Task: estimate the r2SCAN result for YIr3 (R-3m) (r2SCAN structure).
Answer: product of bulk resistivity and electron mean free path for current along a, with constant mean free path 15.3 ×10⁻¹⁶ Ω m², c-axis ρ₀λ figure of merit in the constant-mean-free-path approximation 13.0 ×10⁻¹⁶ Ω m² and ρλ product (constant mean free path, from the direction-averaged conductivity) 14.4 ×10⁻¹⁶ Ω m²

Q: What does r2SCAN give for lanthanum ruthenium boride (LaRu3B2) (P6/mmm, hexagonal) (crystal structure from r2SCAN)?
A: The product of bulk resistivity and electron mean free path for current along a, with constant mean free path is 11.9 ×10⁻¹⁶ Ω m², the c-axis ρ₀λ figure of merit in the constant-mean-free-path approximation is 8.71 ×10⁻¹⁶ Ω m² and the ρλ product (constant mean free path, from the direction-averaged conductivity) is 10.6 ×10⁻¹⁶ Ω m².

Task: estimate the LAK result for beta-AlLi (crystal structure from r2SCAN).
Answer: product of bulk resistivity and electron mean free path, ρ₀λ, for constant mean free path 53.6 ×10⁻¹⁶ Ω m²

Q: What does HSE06 give for mercury niobium fluoride (Hg3NbF6) (P-31m, trigonal) (crystal structure from r2SCAN) (remark: without dispersion, so weakly bound layers or chains may lie too far apart)?
A: The product of bulk resistivity and electron mean free path for current along a, with constant mean free path is 16.4 ×10⁻¹⁶ Ω m², the c-axis ρ₀λ figure of merit in the constant-mean-free-path approximation is 103000 ×10⁻¹⁶ Ω m² and the ρλ product (constant mean free path, from the direction-averaged conductivity) is 24.7 ×10⁻¹⁶ Ω m².